DFT results

[PBEsol on HSE06 bands + SOC] Ti₂Pt₂GeSi (P-4m2), biaxially strained by -2.4% in the (001) plane: μ_p at 300 K (isotropic average) = 126.5 cm²/(V s), hole mobility at 300 K averaged over directions in the strained plane = 134.6 cm²/(V s), hole drift mobility perpendicular to the plane of strain (T = 300 K) = 110.5 cm²/(V s)
[PBEsol on HSE06 bands + SOC] beryllium sulfide (P-3m1): μ_p at 300 K (isotropic average) = 43.32 cm²/(V s), basal-plane μ_p at 300 K = 14.24 cm²/(V s), hole mobility along the c axis at 300 K = 101.5 cm²/(V s)
[PBEsol on HSE06 bands + SOC] Al₂PSb (R3m), at a pressure of 4 GPa (remark: doubtful: the k-mesh, or the interpolation on it, may be too coarse): μ_p at 300 K (isotropic average) = 736.1 cm²/(V s), basal-plane μ_p at 300 K = 1027 cm²/(V s), hole mobility along the c axis at 300 K = 153.6 cm²/(V s)
[PBEsol on HSE06 bands + SOC] B₂PSb (R3m), biaxially strained by +4.5% in the (11-20) plane (remark: doubtful): μ_p at 300 K (isotropic average) = 1862 cm²/(V s), hole mobility at 300 K averaged over directions in the strained plane = 1075 cm²/(V s), hole drift mobility perpendicular to the plane of strain (T = 300 K) = 3436 cm²/(V s)
[PBEsol on HSE06 bands + SOC] ReAlSn (I4mm): μ_p at 300 K (isotropic average) = 130.6 cm²/(V s), basal-plane μ_p at 300 K = 192.3 cm²/(V s), hole mobility along the c axis at 300 K = 7.264 cm²/(V s), isotropically averaged electron mobility μ_e at 300 K = 231.4 cm²/(V s), mobility of electrons within the basal plane at T = 300 K = 183.5 cm²/(V s), mobility of electrons parallel to the c axis at T = 300 K = 327.1 cm²/(V s)
[PBEsol on HSE06 bands + SOC] magnesium germanium nitride (I-42d), biaxially strained by -1.2% in the (110) plane (remark: doubtful): μ_p at 300 K (isotropic average) = 61.40 cm²/(V s), hole mobility at 300 K averaged over directions in the strained plane = 67.13 cm²/(V s)
[PBEsol on HSE06 bands + SOC] YScIn₂N₄ (P4mm), uniaxial strain ε = -3% along [001]: μ_p at 300 K (isotropic average) = 50.88 cm²/(V s), average hole mobility perpendicular to the stress at 300 K = 35.44 cm²/(V s)
[PBEsol on HSE06 bands + SOC] magnesium tin nitride (I-42d), uniaxial strain ε = +1% along [100] (remark: doubtful): μ_p at 300 K (isotropic average) = 32.01 cm²/(V s), longitudinal hole mobility μ_h (along the stress, T = 300 K) = 29.54 cm²/(V s), average hole mobility perpendicular to the stress at 300 K = 33.25 cm²/(V s)
[PBEsol on HSE06 bands + SOC] Sc2CS (R3m), +2% biaxial strain in the (0001) plane (remark: doubtful): μ_p at 300 K (isotropic average) = 103.0 cm²/(V s), hole mobility at 300 K averaged over directions in the strained plane = 17.08 cm²/(V s), hole drift mobility perpendicular to the plane of strain (T = 300 K) = 275.0 cm²/(V s)
[PBEsol on HSE06 bands + SOC] Al₂PAs (R3m), biaxially strained by +2.25% in the (0001) plane (remark: doubtful): μ_p at 300 K (isotropic average) = 226.2 cm²/(V s), hole mobility at 300 K averaged over directions in the strained plane = 112.6 cm²/(V s)
[PBEsol on HSE06 bands + SOC] Si₂GeSn (Fmm2), at a pressure of 3 GPa: μ_p at 300 K (isotropic average) = 1151 cm²/(V s)
[PBEsol on HSE06 bands + SOC] GeSi₇ (P3m1), biaxially strained by -1% in the (10-10) plane (remark: doubtful): μ_p at 300 K (isotropic average) = 2854 cm²/(V s), hole drift mobility perpendicular to the plane of strain (T = 300 K) = 1496 cm²/(V s)
[PBEsol on HSE06 bands + SOC] OsGe (P2₁3): μ_p at 300 K (isotropic average) = 81.53 cm²/(V s)
[PBEsol on HSE06 bands + SOC] ScInAl2N4 (R-3m) (remark: doubtful): μ_p at 300 K (isotropic average) = 107.5 cm²/(V s), hole mobility along the c axis at 300 K = 217.6 cm²/(V s), hole drift mobility perpendicular to the plane of strain (T = 300 K) = 217.6 cm²/(V s)
[PBEsol on HSE06 bands + SOC] InGaS2 (Cm) (remark: doubtful: the result may have an error that comes from the set-up or the analysis): μ_p at 300 K (isotropic average) = 80.82 cm²/(V s)
[PBEsol on HSE06 bands + SOC] GeSi₅ (P3m1): μ_p at 300 K (isotropic average) = 987.0 cm²/(V s), basal-plane μ_p at 300 K = 1153 cm²/(V s), hole mobility along the c axis at 300 K = 654.9 cm²/(V s), hole mobility at 300 K averaged over directions in the strained plane = 1153 cm²/(V s), hole drift mobility perpendicular to the plane of strain (T = 300 K) = 654.9 cm²/(V s)
[PBEsol on HSE06 bands + SOC] silicon phosphide (R-3m) (remark: doubtful): μ_p at 300 K (isotropic average) = 362.6 cm²/(V s), basal-plane μ_p at 300 K = 153.3 cm²/(V s), hole mobility along the c axis at 300 K = 781.1 cm²/(V s), hole mobility at 300 K averaged over directions in the strained plane = 153.3 cm²/(V s), hole drift mobility perpendicular to the plane of strain (T = 300 K) = 781.1 cm²/(V s)
[PBEsol on HSE06 bands + SOC] half-Heusler TiPtGe (F-43m), biaxially strained by +1.5% in the (110) plane: μ_p at 300 K (isotropic average) = 105.5 cm²/(V s), hole mobility at 300 K averaged over directions in the strained plane = 71.32 cm²/(V s), hole drift mobility perpendicular to the plane of strain (T = 300 K) = 173.9 cm²/(V s)
[PBEsol on HSE06 bands + SOC] wurtzite BAs (P63mc), -3% uniaxial strain along [0001] (remark: doubtful): μ_p at 300 K (isotropic average) = 5209 cm²/(V s), longitudinal hole mobility μ_h (along the stress, T = 300 K) = 3347 cm²/(V s), average hole mobility perpendicular to the stress at 300 K = 6141 cm²/(V s)
[PBEsol on HSE06 bands + SOC] molybdenum dinitride (P6₃/mmc), at a pressure of 2.5 GPa: μ_p at 300 K (isotropic average) = 6133 cm²/(V s), basal-plane μ_p at 300 K = 6088 cm²/(V s), hole mobility along the c axis at 300 K = 6224 cm²/(V s)